Simulation summary

| compound | symmetry | theory | bulk modulus B [GPa] |
|---|---|---|---|
| Y2NiPdAs2 | Pmc21 | SevenNet-l3i5 (machine-learned potential) | 99 |
| monoclinic NbSn<sub>3</sub>S<sub>8</sub> | P2/m, #10 | rVV10 | 36 |
| tetragonal LaNi<sub>4</sub>Ge<sub>2</sub> | I4/mcm, #140 | GGA-PBEsol | 152 |
| tetragonal BaAgSn | P4/nmm, #129 | SevenNet-l3i5 (machine-learned potential) | 29 |
| trigonal CoCu<sub>3</sub>Sn<sub>6</sub> | P3m1, #156 | MACE-MPA-0 (machine-learned potential) | 70 |
| hexagonal TiPtIn | P-62m, #189 | GGA-PBEsol | 148 |
| trigonal BaMoWO<sub>6</sub> | P312, #149 | MACE-MPA-0 (machine-learned potential) | 75 |
| SrAg4 | I4/mmm | GGA-PBEsol | 62 |
| monoclinic Ti<sub>7</sub>Fe<sub>4</sub>Co<sub>2</sub> | C2/m, #12 | SevenNet-0 (machine-learned potential) | 132 |
| orthorhombic Rb<sub>2</sub>Na<sub>4</sub>AsP | Pmm2, #25 | PET-MAD-S 1.6 (machine-learned potential) | 17 |
| monoclinic CdPbAsP | Cc, #9 | GGA-PBEsol | 53 |
| Eu2Co3RuSi4 | C222 | SevenNet-l3i5 (machine-learned potential) | 107 |
| monoclinic PdV<sub>2</sub>Te<sub>6</sub> | C2/m, #12 | rVV10 | 31 |
| rhombohedral Pt<sub>5</sub>Cu<sub>3</sub> | R-3m, #166 | EAM (force field) | 224 |
| tetragonal HfNb<sub>2</sub>CN<sub>2</sub> | I4mm, #107 | GGA-PBEsol | 297 |
| tetragonal Sc<sub>5</sub>Co<sub>4</sub>Ga | P4/mmm, #123 | PET-OMat-S (machine-learned potential) | 104 |